Computed values

φ-AgIn₂, external pressure of 0.5 GPa by r2SCAN meta-GGA => volume change -0.799 %
CuAlTe2 [I-42d], at 1 GPa by GGA-PBEsol => volume change -1.642 %
trigonal Mg₂Al₂S₃Te₂ [P3̄m1], external pressure of 3 GPa by HSE06+D3 => volume change -6.994 %
trigonal HfZr₂S₂Se₄ [P3m1], external pressure of 6 GPa by r²SCAN+D3(BJ) => volume change -11.35 %
rhombohedral GaAlP₂ [R3m], external pressure of 1.5 GPa by r2SCAN meta-GGA => volume change -1.603 %
rhombohedral In₃Ga₂As₄Sb [R3m], external pressure of 1.5 GPa by r2SCAN meta-GGA => volume change -2.456 %
rhombohedral Ga₃BP₄ [R3m], external pressure of 10 GPa by GGA-PBEsol => volume change -8.369 %
hexagonal F [P6₃/m], external pressure of 4 GPa by HSE06+D3 (remark: doubtful: two programs disagree under rVV10) => volume change -26.95 %
WPt5 [P-62m], at 6 GPa by r2SCAN meta-GGA => volume change -1.929 %
SnSi3Ge4 [P3m1], at 1 GPa by r2SCAN meta-GGA => volume change -1.323 %
tetragonal BiAlO₃ [P4mm], external pressure of 20 GPa by HSE06 hybrid DFT => volume change -15.96 %
BaMgO2 [P4/nmm], at 8 GPa by HSE06 hybrid DFT => volume change -6.683 %
tetragonal Si₅C [I4̄m2], external pressure of 2.5 GPa by r2SCAN meta-GGA => volume change -2.026 %
tetragonal Mg₂CdZnO₄ [P4̄m2], external pressure of 2 GPa by r2SCAN meta-GGA => volume change -1.515 %
rhombohedral Ga₂Al₃N₃P₂ [R3m], external pressure of 2.5 GPa by r2SCAN meta-GGA => volume change -1.816 %
Y3PdAg2 [P4/mmm], at 1.5 GPa by r2SCAN meta-GGA => volume change -1.798 %